crystal; symmetry; system; functional; remark; substitution energy E_sub [eV]
EuGePt; P2₁3, no. 198; Eu-site La, 1 out of 8; PET-OMat-S (machine-learned potential); -; -0.34
PtS; P42/mmc; Sn substituting for S, 1 in 16; TPSS; doubtful: it includes the strain energy of another functional's geometry; 2.74
Sn5Ge7; P3m1; Ga substituting for Ge (site 1 of 7), 1 in 21; r2SCAN+SOC; doubtful: it includes the strain energy of another functional's geometry; -0.05
GaIn₅S₂Se₄; P3m1, no. 156; S-site Cl (site 2 of 2), 1 out of 6; HSE06+D3(BJ); doubtful: it includes the strain energy of another functional's geometry; 1.16